According to PBEsol, the band of the rock of CH3 bonded to Si (mixed with the symmetric Si-O stretch of O bonded to two Si; the 2nd highest in wavenumber of 3 such; 2 modes per cell) at the reacting site after the step O-H* + O-SiMe2(NMe2)* → (O)2SiMe2* + HNMe2 (earlier: SiMe2(NMe2)2 binds at O-H and loses NMe2 as HNMe2) on amorphous SiO2 with 4.1 OH per nm² (1.5 nm² cell) (remark: not checked against measurements; one small patch, and a learned potential made the glass; the product may have lower forms) has an IR intensity per cell with the field normal to the surface of 0.1 km/mol.

At the PBEsol level, the band of the bend of OH bonded to Si (one mode per cell) at the reacting site before the step O-H* + SiMe3(NMe2) → O-SiMe3* + HNMe2 on Si(100)-(2×1) surface made up of H–Si–Si–OH dimers with all OH groups on one side of the row (1.2 nm² surface cell) (remark: not checked against measurements) shows an IR intensity per cell with the field normal to the surface of 13 km/mol.

At the PBEsol level, the band of the O-H stretch of OH bonded to two Al (the higher in wavenumber of 2 such; 2 modes per cell) at the reacting site before the step O-H* + Hf(MeCp)2Me(OMe) → O-Hf(MeCp)2(OMe)* + CH4 on hydroxyl-terminated α-Al₂O₃(0001) (15.3 μ-OH/nm²) (1.4 nm² surface cell) (remark: not checked against measurements; rough, from few k-points) shows a per-cell infrared absorption intensity summed over x and y in the surface plane of 8.9 km/mol.

According to PBEsol, the band of the antisymmetric O-H stretch of hydrogen-bonded OH2 bonded to Zn (4 modes per cell) on hydroxylated wurtzite ZnO(101̄0) slab bearing 3.0 terminal OH groups, 3.0 bridging OH groups and 3.0 H₂O molecules per square nanometer (1.3 nm² surface cell) (remark: not checked against measurements) has an IR intensity per cell with the field normal to the surface of 200 km/mol.

According to rev-vdW-DF2, the band of the bend of SiH bonded to Cl and two Ge (mixed with the wag of SiH2 bonded to two Ge; the lower in wavenumber of 2 such; one mode per cell) at the reacting site before the step Cl* + H* → HCl(g) (with both atoms from the first of two neighbouring top atoms that aren't dimerised (SiH-Cl and SiH-H); each site atom also has an outer H) on otherwise H-covered Ge(001)-2×1, with its top layer of Si (2.6 nm² surface cell) (remark: not checked against measurements) has an IR intensity per cell with the field normal to the surface of 0.0 km/mol.

At the rev-vdW-DF2 level, the band of the N-H stretch of hydrogen-bonded NH3 bonded to Al (the lower in wavenumber of 2 such; 3 modes per cell) on AlN(0001) with NH₂ and NH₃ coadsorbed in a 3:1 ratio and occupying all top-layer Al sites (1.0 nm² surface cell) (remark: not checked against measurements; the slab has an unscreened polarization field) shows an IR intensity per cell with the field normal to the surface of 1.2 km/mol.

At the PBEsol level, the band of the rock of CH3 bonded to N (the 2nd highest in wavenumber of 3 such; 6 modes per cell) at the reacting site after the step Hf(NEtMe)4 → Hf(NEtMe)3* + NEtMe* on pristine β-Si₃N₄(0001) (1.5 nm² surface cell) (remark: not checked against measurements; the product may have lower forms) shows an IR intensity per cell with the field normal to the surface of 5.4 km/mol.

According to PBEsol, the band of the antisymmetric C-H stretch of CH3 bonded to Ru and Si (2 modes per cell) at the reacting site before the step Cl* + SiMe3* → SiMe3Cl (earlier: SiMe3Cl dissociates at its bond to Cl) on uncovered (0001) face of ruthenium (1.0 nm² surface cell) (remark: not checked against measurements) has an IR intensity per cell with the field normal to the surface of 0.7 km/mol.